Computed values

Compound	Space group	Case	Theory	Result
Zn6Te5S	Cm	ε_biax = +2% in the (001) plane	r2SCAN+D3(BJ)	lowest zone-center optical phonon frequency (negative if imaginary) 36.87 cm⁻¹
hafnium tungsten oxide (HfWO4)	I4_1md	-	MACE-MPA-0 (machine-learned potential)	lowest zone-center optical phonon frequency (negative if imaginary) 79.22 cm⁻¹
intermetallic TaIrCu4	F-43m	-	PBEsol	lowest zone-center optical phonon frequency (negative if imaginary) 96.55 cm⁻¹
intermetallic HfAuZn2	F-43m	-	HSE06	lowest zone-center optical phonon frequency (negative if imaginary) 111.1 cm⁻¹
full-Heusler TiRu2Ge	-	-	PBEsol	lowest zone-center optical phonon frequency (negative if imaginary) 209.8 cm⁻¹
B19 MoPt	-	+0.5% [001] uniaxial strain	r2SCAN	lowest zone-center optical phonon frequency (negative if imaginary) 94.67 cm⁻¹
potassium thallium oxide (KTlO2)	R3m	-	r2SCAN	lowest zone-center optical phonon frequency (negative if imaginary) 93.25 cm⁻¹; direction-averaged lattice contribution to the thermal conductivity at 300 K 5.502 W m-1 K-1; κ_lat ⊥ c at 300 K 6.444 W m-1 K-1; lattice thermal conductivity parallel to c (300 K) 3.618 W m-1 K-1; mean phonon thermal conductivity κph at 300 K, excluding phonon-isotope scattering 5.518 W m-1 K-1
half-Heusler TiIrAs	-	P = 2 GPa	vdW-DF-cx	lowest zone-center optical phonon frequency (negative if imaginary) 208.9 cm⁻¹